Simulation summary

Within PBEsol on HSE06 geometries, the C_O-C_O associate in m-ZrO2 (charge -1, spin 1/2, on the O site with 4 Zr at a mean 2.21 Å and the O site with 3 Zr at a mean 2.09 Å, about C1 symmetry, nucleus: Zr with 6 O at 2.11 to 2.21 Å and 1 C at 2.41 Å, 2.95 Å from the atom with the most spin) (remark: not checked against measurements; this charge is never the stable one) is found to have a quadrupole coupling eQVzz/h of ⁹¹Zr of -21.0 MHz.